Au6In2Sn (space group C2/m), (100) surface, 8.7 Å film by HSE06 hybrid DFT => E_vac − EF 4.41 eV
Co2Mn3 (001) surface (space group C2/m), 11.6 Å film by DFT (PBEsol) (remark: doubtful) => electronic density of states near the Fermi level (within about 0.2 eV) 1.327 states/eV per atom, spin polarization near EF -3.33 %, maximum spin magnetic moment on a single atom 2.181 Bohr magnetons
SrFeB (space group P4/nmm), (100) surface, 7.4 Å film by DFT (PBEsol) => E_surf 1.43 J/m^2
Al6N3P2As (space group Pm), neutral N-on-P antisite (N_P) (site 1 of 2), 24-atom cell by HSE06 hybrid DFT => calculated widest band gap in the vicinity of the Fermi level 0.637 eV, calculated gap between the highest occupied and lowest unoccupied levels 0.637 eV
AlW4Mo (space group C2/m) by DFT (PBEsol) => B0 264 GPa
AlIn2P3 (space group C222), neutral missing P atom (v_P) (next to 1 Al and 3 In), 24-atom cell by DFT (PBEsol) (remark: doubtful) => net spin magnetization integrated over the cell 0.430 Bohr magnetons, maximum spin magnetic moment on a single atom 0.043 Bohr magnetons
Cu3Co3Ti2 (space group Fmmm) by MACE-MPA-0 (machine-learned potential) (remark: doubtful: the cell and its end members may not have kept one structure) => mixing enthalpy with respect to Pm-3m TiCu3 and Pm-3m TiCo3 -76.15 meV/atom
Al3YO6, (100)-oriented film, about 10 Å thick (on the ordered crystal's own axes), with In for the outermost Al by DFT (PBEsol) (remark: doubtful: the cells may differ in a second way, such as a distortion that only some of them made, so their differences needn't come from the stated change) => EA 3.26 eV